r2SCAN meta-GGA gives Hg3MgS2Te2 (Pm) (biaxially strained by +1.6% in the (001) plane) an energy relative to the unstrained cell of 2.777 meV/atom and a mean in-plane stress, positive in tension of 0.939 GPa.
r2SCAN meta-GGA gives Cs2SnBrCl3I2 (Fmm2) (+2% biaxial strain in the (100) plane) an energy relative to the unstrained cell of 1.260 meV/atom and a mean in-plane stress, positive in tension of 0.261 GPa.
DFT (PBEsol) predicts that WO3 (P-421m) (-2.25% biaxial strain in the (100) plane) has an energy relative to the unstrained cell of 4.562 meV/atom.
r2SCAN+rVV10 gives GeSb4Se7 (P-3m1) (+3% shear deformation between [1-100] and [0001]) an energy relative to the unstrained cell of 1.821 meV/atom and a shear stress of 0.769 GPa.
SevenNet-l3i5 (machine-learned potential) predicts that Hg4Mg2SSe5 (Cm) ((100) biaxial strain, ε∥ = +1.5%, ε⊥ = 0) has an energy relative to the unstrained cell of 3.735 meV/atom and a mean in-plane stress, positive in tension of 1.338 GPa.
MACE-MPA-0 (machine-learned potential) predicts that Ba3OS2 (P-3m1) (uniaxially strained by +2.4% along [1-100], zero transverse strain) has an energy relative to the unstrained cell of 3.137 meV/atom and a uniaxial stress, positive in tension of 1.370 GPa.
PBEsol+D3(BJ) predicts that CGe (R-3m) (biaxially strained by -0.5% in the (0001) plane) has an energy relative to the unstrained cell of 1.163 meV/atom and a mean in-plane stress, positive in tension of -2.411 GPa.
SevenNet-0 (machine-learned potential) gives ordered BaSe0.25Te0.75 (Cmmm) (biaxially strained by -1.6% in the (001) plane) an energy relative to the unstrained cell of 1.745 meV/atom and a mean in-plane stress, positive in tension of -0.539 GPa.
DFT (PBEsol) predicts that InScSe2 (P63/mmc) (biaxially strained by -2% in the (0001) plane) has an energy relative to the unstrained cell of 5.618 meV/atom and a mean in-plane stress, positive in tension of -1.931 GPa.
GFN1-xTB (tight binding) predicts that GeSi2 (P3m1) (-1.2% [0001] uniaxial strain) has an energy relative to the unstrained cell of 1.341 meV/atom and a uniaxial stress, positive in tension of -1.570 GPa.
GFN1-xTB (tight binding) predicts that Ag2I4Te (I4/m) ((100) biaxial strain, ε∥ = +1.6%, ε⊥ = 0) has an energy relative to the unstrained cell of 1.804 meV/atom and a mean in-plane stress, positive in tension of 0.488 GPa.
rSCAN gives Al2Ru (Fddd) (biaxially strained by -3% in the (001) plane) an energy relative to the unstrained cell of 32.97 meV/atom and a mean in-plane stress, positive in tension of -13.66 GPa.
PET-OMAD-S (machine-learned potential) gives Mg2ScPd2 (C2/m) (+1.6% uniaxial strain along [001]) an energy relative to the unstrained cell of 0.186 meV/atom and a uniaxial stress, positive in tension of 0.122 GPa.
r2SCAN+D3(BJ) predicts that FH4K5 (R-3m) (+2.4% shear deformation between [0001] and [11-20]) has an energy relative to the unstrained cell of 0.574 meV/atom and a shear stress of 0.364 GPa.
rVV10 predicts that Mo2SSe2Te3W (Cm) (biaxially strained by -1.5% in the (001) plane) has an energy relative to the unstrained cell of 5.606 meV/atom and a mean in-plane stress, positive in tension of -2.552 GPa.
BEEF-vdW predicts that CaBi2HfO6 (R3) (-3.6% biaxial strain in the (0001) plane) has an energy relative to the unstrained cell of 28.11 meV/atom and a mean in-plane stress, positive in tension of -8.125 GPa.
DFT-LDA predicts that Ge3PbSi3Sn (Pm) (biaxially strained by +1.6% in the (001) plane) has an energy relative to the unstrained cell of 5.834 meV/atom and a mean in-plane stress, positive in tension of 2.383 GPa.
r2SCAN+D4 gives Sr2Bi2O7 (Imma) (+1% biaxial strain in the (010) plane, other dimensions held) an energy relative to the unstrained cell of 2.540 meV/atom and a mean in-plane stress, positive in tension of 2.646 GPa.
DFT (PBEsol) gives alpha-O4SnW (biaxially strained by +0.75% in the (100) plane) an energy relative to the unstrained cell of 0.838 meV/atom and a mean in-plane stress, positive in tension of 1.279 GPa.
TM gives φ-AgIn2 (I4/mcm) (-3% biaxial strain in the (110) plane) (remark: doubtful) an energy relative to the unstrained cell of 6.940 meV/atom.
DFT (PBEsol) predicts that Pb3Sn3S4Se2 (P3m1) (+2% uniaxial strain along [0001]) has an energy relative to the unstrained cell of 1.622 meV/atom and a uniaxial stress, positive in tension of 1.031 GPa.
DFT-LDA gives ordered GaSe0.5S0.5 (R3m) (+1% [1-100] uniaxial strain) an energy relative to the unstrained cell of 0.690 meV/atom and a uniaxial stress, positive in tension of 1.030 GPa.
SevenNet-l3i5 (machine-learned potential) predicts that GeSbZr (P4/nmm) (-1% [001] uniaxial strain) has an energy relative to the unstrained cell of 0.886 meV/atom and a uniaxial stress, positive in tension of -1.340 GPa.
DFT (PBEsol) predicts that bct Si (I4/mmm) (uniaxially strained by +1.5% along [001], zero transverse strain) has an energy relative to the unstrained cell of 2.703 meV/atom and a uniaxial stress, positive in tension of 2.693 GPa.
Tersoff (force field) predicts that GeSi3 (P-4m2) (+0.75% biaxial strain in the (001) plane) has an energy relative to the unstrained cell of 1.044 meV/atom and a mean in-plane stress, positive in tension of 1.080 GPa.
DFT (PBEsol) predicts that scheelite-type GeHfO4 (-1.2% [100] uniaxial strain) has an energy relative to the unstrained cell of 1.464 meV/atom and a uniaxial stress, positive in tension of -3.781 GPa.
SevenNet-0 (machine-learned potential) gives AlAsGa3Sb3 (Pmm2) (biaxially strained by -1.2% in the (100) plane) an energy relative to the unstrained cell of 2.015 meV/atom and a mean in-plane stress, positive in tension of -0.955 GPa.
r2SCAN meta-GGA gives In2GaAlO6 (P-6m2) (+2.4% biaxial strain in the (0001) plane) an energy relative to the unstrained cell of 12.35 meV/atom and a mean in-plane stress, positive in tension of 7.087 GPa.
r2SCAN-L predicts that Al4As3N (Amm2) ((010) biaxial strain, ε∥ = +3%, ε⊥ = 0) has an energy relative to the unstrained cell of 18.43 meV/atom and a mean in-plane stress, positive in tension of 5.010 GPa.
DFT-LDA predicts that FeIn2RuSc2 (Amm2) (+3.6% [100] uniaxial strain) has an energy relative to the unstrained cell of 11.37 meV/atom and a uniaxial stress, positive in tension of 6.136 GPa.
SCAN+rVV10 predicts that ordered AlAs0.5Sb0.5 (P-4m2) (biaxially strained by -1.2% in the (001) plane) has an energy relative to the unstrained cell of 2.440 meV/atom and a mean in-plane stress, positive in tension of -1.263 GPa.
PET-OMAD-S (machine-learned potential) gives BiCuOSe (P4/nmm) (biaxially strained by -0.75% in the (001) plane) an energy relative to the unstrained cell of 0.841 meV/atom and a mean in-plane stress, positive in tension of -1.076 GPa.